Simulation summary

[r2SCAN meta-GGA] Mn₃VTa₂ in P6₃/mmc: maximum local spin magnetic moment μ_spin within a sphere = 2.42 μ_B, energy of the lowest competing magnetic order relative to the lowest altermagnetic order = -95 meV per magnetic atom
[r2SCAN meta-GGA] Gd2Ti2O7 in Fd-3m: maximum local spin magnetic moment μ_spin within a sphere = 6.82 μ_B, avg. spin splitting (VBM − 1 eV to VBM) = 0.027 eV, mean spin-splitting energy over the first 1 eV of the unoccupied bands = 0.007 eV; vs experiment: ordered moment = 7 μB (pyrochlore, polycrystal, for Gd, 0.8 K, on the ordered three quarters of Gd spins, intermediate phase, 160Gd-enriched, polarised neutron diffraction)
[r2SCAN meta-GGA] Zr3TiSn in P21/c: maximum local spin magnetic moment μ_spin within a sphere = 0.92 μ_B, energy of the lowest competing magnetic order relative to the lowest altermagnetic order = -39 meV per magnetic atom
[r2SCAN meta-GGA] PtNi₂V in I4/mmm: maximum local spin magnetic moment μ_spin within a sphere = 0.74 μ_B
[r2SCAN+U] Zr₂CrBa₃O₉ in C2/m: maximum local spin magnetic moment μ_spin within a sphere = 1.71 μ_B
[r2SCAN meta-GGA] TiTaPt6 in P4/mmm: maximum local spin magnetic moment μ_spin within a sphere = 0.51 μ_B
[r2SCAN meta-GGA] In₃Hf₂Sc₃ in Immm: maximum local spin magnetic moment μ_spin within a sphere = 0.23 μ_B
[r2SCAN+U] Sr2CoIrO6 in P-1: maximum local spin magnetic moment μ_spin within a sphere = 2.64 μ_B, energy of the lowest competing magnetic order relative to the lowest altermagnetic order = -6.4 meV per magnetic atom
[r2SCAN+rVV10] PuBa₄S₆ in R3̄c: maximum local spin magnetic moment μ_spin within a sphere = 3.98 μ_B, avg. spin splitting (VBM − 1 eV to VBM) = 0.012 eV, mean spin-splitting energy over the first 1 eV of the unoccupied bands = 0.002 eV, energy of the lowest competing magnetic order relative to the lowest altermagnetic order = 0.5 meV per magnetic atom
[r2SCAN meta-GGA] Pu₂H₄Se in R3̄m: maximum local spin magnetic moment μ_spin within a sphere = 4.24 μ_B
[r2SCAN meta-GGA] dhcp Y: maximum local spin magnetic moment μ_spin within a sphere = 0.42 μ_B
[r2SCAN+U] NbTiO₄ in C2/m: maximum local spin magnetic moment μ_spin within a sphere = 0.62 μ_B
[r2SCAN meta-GGA] FeMnCaGe₂ in I4̄m2: maximum local spin magnetic moment μ_spin within a sphere = 3.49 μ_B